First-principles data

Co4SiGe (010) surface [P21/m], 5.6 Å slab / LDA / electron work function: 4.87 eV
TaCu (11-20) surface [P-6m2], 5.6 Å slab / GGA-PBE / electron work function: 3.74 eV
Li2AgIn (110) surface [F-43m], 4.6 Å slab / r²SCAN / electron work function: 3.45 eV
InGa2AlP3As [Cm] / GGA-PBE / ΔH_f: -0.38 eV atom⁻¹